Within r2SCAN, Sn substituting for In (SnIn) (site 3 of 3) in GaIn₃P₄ in #24 (1 in 12) is found to have a length of lattice vector a of 5.806 Å, a b-axis length of 5.827 Å, a lattice constant c of 23.17 Å, a mean dopant–neighbour distance over the 4 closest atoms of 2.594 Å and a ΔV/V (per-atom volumes) of 0.942 %. Within HSE06, Fr₅BrClI₃ in #8 is found to have a mixing energy relative to Fr₅Br₂I₃ and Fr₅Cl₂I₃ in the C2/m structure of 0.357 meV/atom. The (100) surface of LaAg4Al2 in I4/mmm (10.4 Å film) was studied in MS-B86bl, where its vacuum work function equals 3.68 eV. Within HSE06, a (112̄0) slab of Sn₂Au₂LaBa in #164 (9.6 Å film) is found to have a theoretical band gap of 0.00 eV. Within PBEsol, a (100) slab of GeO₂ in #12 (13.7 Å film) is found to have an ionization energy of 8.43 eV. When TeI (C2/m) is measured, the band gap is 0.78 eV (β, single crystal, thermal gap from conductivity, electrical conductivity vs temperature). beta-TeI in #12 was studied in HISS, where its theoretical band gap equals 1.61 eV. Within HSE06, inverse perovskite Ba₃SiO is found to have a V/N of 30.8 Å³ per atom. Within HSE06, PbCGe₂Si₆ in #8 is found to have a theoretical band gap of 0.00 eV. A (112̄0) slab of CrN₂ in #187 (8.0 Å film) was studied in PBEsol, where its magnetization M equals 0.22 μB/atom. The (010) surface of Pd4Au3Sn2 in C2/m (8.3 Å film) was studied in r2SCAN+D3(BJ), where its vacuum work function equals 4.73 eV. Within EV93, the (11-20) surface of BeZn4S3Te2 in R3m (7.9 Å film) is found to have an ionization energy of 5.06 eV. Within PBEsol, Ga₂Zn₂Au₅ in #12 is found to have a near-Fermi-level density of states (DOS, window half-width ≈ 0.2 eV) of 0.284 states/eV per atom. Within PBEsol, a neutral Al vacancy (VAl) (site 3 of 3) in AlGaAs₂ in #6 (48-atom cell, from the pure elements) is found to have a ΔEf of 3.80 eV. Within WC, LiNa₂TeF in #123 is found to have a bulk modulus B of 35 GPa. A neutral C vacancy (VC) (site 2 of 3) in TaTi₅C₅ in #2 (33-atom cell, from the pure elements) was studied in PBEsol (remark: doubtful: it relaxed to a cell whose proportions differ from the given one's by over 8%), where its ΔEf equals 2.08 eV. Co substituting for Zn (CoZn) in ilmenite SnZnO₃ (1 in 8) was studied in PBEsol, where its cell spin magnetic moment equals 3.074 μB and its maximum local spin moment equals 2.559 μB.